DFT results

We ran PBEsol on the point defect Ta$_{\mathrm{Pu}}$ in rock-salt PuSe (sublattice concentration 1/16) and found that its substitution energy is 3.60 eV.

When vanadium at the Mn position in SnPt$_{9}$Mn$_{2}$ [P4/mmm, tetragonal] (sublattice concentration 1/4) is calculated with r2SCAN+rVV10, the substitution energy is -0.29 eV.

We ran r2SCAN-L on the point defect Si$_{\mathrm{Al}}$ in AlZrHf$_{2}$ [P4/mmm, tetragonal] (sublattice concentration 1/8) (remark: doubtful: it includes the strain energy of another functional's geometry) and found that its substitution energy is 0.05 eV.

We ran r2SCAN on Sb substituting for Ta in Ta2O5 [Cmmm] (1 in 8) (remark: doubtful) and found that its substitution energy is 5.79 eV.

When the point defect Se$_{\mathrm{P}}$ (site 3 of 7) in Al$_{2}$Ga$_{6}$NP$_{7}$ [R3m, rhombohedral] (sublattice concentration 1/21) is calculated with PET-OMAD-S (machine-learned potential), the substitution energy is -0.25 eV.

We ran PBEsol on Si substituting for Ga in Ga2Se5 [I4/m] (1 in 8) and found that its substitution energy is 1.38 eV.

When the point defect Ti$_{\mathrm{V}}$ (site 3 of 3) in RhV$_{3}$Ta$_{4}$ [P4/mmm, tetragonal] (sublattice concentration 1/12) is calculated with r2SCAN, the substitution energy is 0.41 eV.

When the point defect Sb$_{\mathrm{Ge}}$ (site 4 of 7) in SnGe$_{5}$ [Pmm2, orthorhombic] (sublattice concentration 1/20) is calculated with r2SCAN+SOC, the substitution energy is 0.77 eV.

We ran PBEsol on the point defect Ga$_{\mathrm{Al}}$ in AlNi$_{4}$PdP [P4/mmm, tetragonal] (sublattice concentration 1/4) and found that its substitution energy is 0.60 eV.

When P substituting for Ga (6-fold site) in Ca2Ga2O5 [Ima2] (1 in 8) is calculated with TM (remark: doubtful: it includes the strain energy of another functional's geometry), the substitution energy is 2.77 eV.

We ran HSE06 on the point defect Ga$_{\mathrm{Ge}}$ in Ti$_{5}$Ge$_{3}$ [P-31m, trigonal] (sublattice concentration 1/18) and found that its substitution energy is 0.73 eV.

When P substituting for S (site 2 of 3) in Sn4Ge4S3Se5 [Pm] (1 in 6) is calculated with r2SCAN+rVV10, the substitution energy is 1.57 eV.